Computed values

Crystal  Case  Functional  Remark  Coverage-induced change in adsorption energy from the clean surface (positive if weaker) [eV]
Ru(CO)$_4$ adsorbed on Ru(0001) with an H precoverage of 9.8 nm⁻²  1.02 nm² cell  r2SCAN+rVV10//rev-vdW-DF2  the same calculation in rev-vdW-DF2 missed its lab check on clean surfaces; it may split as it lands; an adsorbed state may be short-lived  0.89
atomic O on O-precovered Mo(110) (11.4 O/nm²)  1.75 nm² cell  r2SCAN+rVV10//rev-vdW-DF2  the same calculation in rev-vdW-DF2 missed its lab check on clean surfaces; the layer rearranges into a lower form than its reference; the clean surface's cell may differ in width  0.80
SiH$_3$ adsorbed on Ir(111) with an Si precoverage of 7.8 nm⁻²  1.03 nm² cell  rev-vdW-DF2  this method missed its lab check on clean surfaces; an adsorbed state may be short-lived  0.37
NH$_3$ adsorbed on the Rh(111) surface with 1.9 preadsorbed Cp ligands per nm²  1.57 nm² cell  r2SCAN+rVV10//rev-vdW-DF2  the same calculation in rev-vdW-DF2 missed its lab check on clean surfaces; the slab's lower magnetic state isn't used; the clean surface's cell may differ in width  0.26